ZrAg2 (Cmcm); r2SCAN; magnetic moment 0.0 μB per atom
GaFeV$_4$C$_2$ (No. 187); r2SCAN; magnetic moment 0.2 μB per atom
Li6FeF8 (Immm); r2SCAN+U; magnetic moment 0.0 μB per atom
Cu$_6$La$_2$Ba$_4$O$_{13}$ (No. 69); r2SCAN; magnetic moment 0.0 μB per atom
MnNa$_3$OS$_3$ (No. 36); r2SCAN; magnetic moment 0.2 μB per atom
AmSb$_5$O$_{12}$ (No. 166); r2SCAN; magnetic moment 0.3 μB per atom
CoFeV (No. 107); r2SCAN; magnetic moment 1.0 μB per atom
Tc$_2$BaCs$_3$O$_8$ (No. 164); r2SCAN; magnetic moment 0.2 μB per atom
Am$_2$PoO$_2$ (No. 139); r2SCAN; magnetic moment 2.4 μB per atom
Sr3CaFe4O12 (Amm2); r2SCAN+U; magnetic moment 0.8 μB per atom
Ir$_2$RhV (No. 40); r2SCAN; magnetic moment 0.0 μB per atom
ReTlLi$_2$Cl$_8$ (No. 2); r2SCAN+rVV10; magnetic moment 0.2 μB per atom
Pd$_5$VAs (No. 123); r2SCAN; magnetic moment 0.3 μB per atom
Rh$_4$MnGe$_2$ (No. 166); r2SCAN; magnetic moment 0.0 μB per atom
ScMnTlSe$_3$ (No. 63); r2SCAN+rVV10; magnetic moment 0.0 μB per atom
Sr$_{11}$P$_{10}$ (No. 139); r2SCAN+rVV10; magnetic moment 0.0 μB per atom
Fe$_3$Mn$_2$V$_4$ (No. 164); r2SCAN; magnetic moment 0.6 μB per atom
Am$_2$FeSbO$_7$ (No. 74); r2SCAN+U; magnetic moment 1.1 μB per atom
Rb3MgNp3S8 (C2/m); r2SCAN+rVV10; magnetic moment 0.7 μB per atom
Sc8Ni2Au (C2/m); r2SCAN; magnetic moment 0.0 μB per atom
CoAc$_4$Br$_5$ (No. 71); r2SCAN+rVV10; magnetic moment 0.0 μB per atom
PuMn$_2$Na$_3$O$_6$ (No. 12); r2SCAN+U; magnetic moment 0.0 μB per atom
Pt$_2$Co$_3$Nb$_2$ (No. 12); r2SCAN; magnetic moment 0.4 μB per atom
Ta2Nb2Mn (I4/mmm); r2SCAN; magnetic moment 0.0 μB per atom